Calculated properties

| Crystal | Space group | System | Method | Remark | Result |
|---|---|---|---|---|---|
| amorphous InGaZnO4 (cooled at 3 K/ps) | - | O atom (bonded to 2 In, 1 Ga and 1 Zn; 3.98 Å from the defect) at interstitial H (charge -1; as a hydroxyl; nearest metals Zn at 2.4 Å, Ga at 2.5 Å, In at 2.6 Å, In at 2.7 Å and Zn at 3.0 Å) | r²SCAN | not checked against measurements; a learned potential made the glass; it may ionize in a larger cell; metals trap two of the electrons, and in HSE06 such forms are almost never as stable as charge +1; includes a lasting rearrangement of the glass; without the cell's charged background, about 0.2 eV higher per unit of positive charge; with the core hole its sign may differ | ΔE_B(O 1s, initial state) with respect to the pristine-film O average 0.53 eV; initial-state oxygen 1s core-electron binding energy minus that of the same atom without the defect 0.17 eV |
| clean tungsten (110) surface | - | reaction Mo(NMe2)4 → C8H23MoN4* + H* (by C-H scission; Mo(NMe2)4 = tetrakis(dimethylamido)molybdenum), 1.13 nm² surface unit cell, gas-phase pressure of 10 Pa | transition-state theory on rev-vdW-DF2//r2SCAN+rVV10 | this method missed its lab check on sticking probabilities; a lower, reacted state exists; other bonds change too; the adsorbed molecule has a nearly broken bond; with estimated vibrations | Arrhenius activation energy at 250 °C, relative to the adsorbed state 0.41 eV; log10 of the first-order rate constant for reaction of the adsorbed species, in s⁻¹, at 250 °C 9.0 |
| SiF3I* on Si-terminated C54-TiSi2(111) | - | - | r2SCAN+rVV10//rev-vdW-DF2 | the same calculation in rev-vdW-DF2 missed its lab check on binding energies | harmonic-oscillator adsorption free energy at 10 Pa, 200 °C 0.88 eV; harmonic-oscillator adsorption free energy at 10 Pa, 300 °C 1.12 eV; harmonic-oscillator adsorption free energy at 10 Pa, 400 °C 1.36 eV |
| Ca5Au2 | #15 | r2SCAN-relaxed structure, b < c < a | r2SCAN+SOC + Boltzmann transport with a constant mean free path | the same calculation in r2SCAN missed its lab check; the mean Hall coefficient's sign depends on the scattering that is assumed | orientationally averaged weak-field ordinary Hall coefficient at 295 K -0.190 ×10⁻¹⁰ m³/C |